Calculated properties

According to rev-vdW-DF2//r2SCAN+rVV10, the reaction Hf* + 4 F* + 2 CH3COOH(g) → Hf vacancy + HfF2(CH3COO)2(g) + 2 HF(g) at a top Hf atom (originally bonded to already come out onto the surface, 6.3 Å from its site, and has 6 F) on fluorinated m-HfO$_2$(-111) with 18.3 F/nm² (rebuilt surface geometry, in-plane cell area 1.31 nm²) (remark: r2SCAN+rVV10 missed its lab check on which materials etch; the surface has many rebuilt forms, and lower ones may exist; the surface is metastable, as it has a lower form) has an overall reaction energy, normalised to the number of atoms removed of 2.47 eV.

At the HSE06-D3(BJ)//r2SCAN+rVV10 level, the reaction Ti* + 4 F* + HCl(g) → Ti vacancy + TiF3Cl(g) + HF(g) at a top Ti atom (originally bonded to 4 O and 2 F) on fluorinated anatase TiO$_2$(101), with 10.3 F per nm² (1.16 nm² slab cell) (remark: r2SCAN+rVV10 missed its lab check on which materials etch) shows an overall reaction energy, normalised to the number of atoms removed of 3.81 eV.

At the RPBE//r2SCAN+rVV10 level, the reaction Co* + 2 Cl* + TMEDA(g) → Co vacancy + CoCl2(TMEDA)(g) (TMEDA = tetramethylethylenediamine) at a top Co atom (originally bonded to 5 Cl) on CoCl$_2$(10-14) surface (1.49 nm² slab cell) (remark: not checked against measurements) shows an overall reaction energy, normalised to the number of atoms removed of -0.54 eV.

At the r2SCAN+rVV10 level, the reaction Al* + 3 F* + CH3SH(g) → Al vacancy + AlF2(SCH3)(g) + HF(g) at a top Al atom (originally bonded to 5 F) on α-AlF$_3$(01-12), five-coordinated site (1.92 nm² slab cell) (remark: this method missed its lab check on which materials etch) shows an overall reaction energy, normalised to the number of atoms removed of 6.41 eV.